DFT (PBEsol) predicts that VTiSi (P4/nmm, no. 129) has an elastic stiffness coefficient c33 of 350.5 GPa, an elastic stiffness coefficient c44 of 80.13 GPa, a polarization-averaged intraband plasma energy of 3.834 eV, an in-plane Drude plasma frequency of 4.263 eV, an unscreened plasma frequency along c of 2.785 eV and an orientation-averaged ρλ product of 11.42 10⁻¹⁶ Ω m².
DFT (PBEsol) gives Li₃ScAs₂ (P3̄m1, no. 164) an elastic stiffness coefficient c33 of 116.2 GPa, an elastic stiffness coefficient c44 of 51.81 GPa, a Poisson's ratio (Voigt–Reuss–Hill average) of 0.177, a longitudinal sound velocity v_l (polycrystalline) of 5.753 km/s, a transverse sound velocity v_t of the polycrystalline aggregate of 3.604 km/s and a θ_D from elastic constants of 473.6 K.